- bare amorphous InGaZnO4, C atom (in C2H5; bonded to 3 H and C) of reacted GaEt3 (split into C4H10Ga (on O) and C2H5 (on Ga)), coverage 0.86 per nm²: r2SCAN ΔSCF on r2SCAN+rVV10 geometries (remark: its lab check passed, but had no case like this; one small patch, and a learned potential made the glass; other products may be lower) binding energy E_b of the carbon 1s level with respect to the vacuum level of the surface without adsorbates (calibrated to one measured line) 290.11 eV
- aqueous-phase oxidation of Si(GeH₃)₂(OH)-GeH₃ (a model cluster for SiGe) with H₂O₂ at the Si-Ge bond, 3 extra explicit H2O, [etchant] = 1 M, multistep oxidation pathway: ωB97M-V/C-PCM//B3LYP-D4 (remark: this method missed its lab check; ωB97M-V's barriers for Ge and SiGe are far above those from measured etch rates) ΔG‡(25 °C, largest rise from reactants or any earlier minimum) 89.5 kJ mol⁻¹, log10 of the per-bond transition state theory rate in s⁻¹ at 25 °C in 1 M etchant -2.9
- dimerized Si(100) (2×1) with a monolayer of F, one on each dimer atom, surface Si atom (bonded to 3 Si, and to C of the adsorbate; 1.4 Å below the adsorbate-free surface's top heavy atom) beside reacted AlMe2Cl (split into CH3AlClF (with F from the slab, on F) and CH3 (on Si)), adsorption density 0.85 nm⁻²: r2SCAN on r2SCAN+rVV10 geometries (remark: other products may be lower) Q_Bader of Si (ground state) 0.89 e, Si Bader charge (core-hole state, incl. hole charge) -0.68 e
- gaseous GeMe3(dmae)⁺, doublet, cation of: (2-dimethylaminoethoxy)trimethylgermane: ωB97X-D3(BJ) zero point energy (ZPE) 6.929 eV
- ion-pair process e⁻ + SiH₃OO → [O₂]⁻ + [SiH₃]⁺ + e⁻ (gas phase), parent molecule: silylperoxyl radical: ωB97M-V//ωB97X-D3(BJ) (remark: not checked against measurements) thermodynamic energy threshold E_thr at 0 K 9.72 eV
- the reaction N2H4* → NH2NH* + H* on Mo(110) precovered with 7.1 F per nm², 1.12 nm² cell: rev-vdW-DF2 (remark: this method missed its lab check on clean surfaces' barriers; the layer rearranges into a higher form than its reference, and a lower one may exist; any barrier to entering the layer is left out) transition-state energy relative to the gas-phase reactant -0.91 eV
- Ag (Fm3̄m), F trapped at a vacancy, equilibrated vacancies, P_HF = P_H₂ = 1 bar, provided no compound phase forms: r2SCAN+rVV10 on rescaled r2SCAN geometries (remark: not checked against measurements; it has a very soft mode at the vacancy, so its vibrations are rough) log10 of the fluorine solubility (atoms per host atom) at 100 °C -15.6, log10 of the fluorine solubility (atoms per host atom) at 400 °C -9.4, log10 of the fluorine solubility (atoms per host atom) at 800 °C -6.5
- Pd2Si (P-62m), free-standing 0.56 nm thick (10-10) film, 7 atomic layers, both faces Pd-terminated and cut 0.34 Å above the next Si layer, 300 K, current along [1-210]: PBEsol on rescaled r2SCAN geometries (remark: not checked against measurements) ballistic conductance normalised to width 2.56 G₀/nm, specific ballistic conductance G_b/A 0.356 ×10¹⁵ S/m², bulk-normalized ballistic conductance per area 1.01, conductivity normalised by its bulk value at the same constant τ 0.671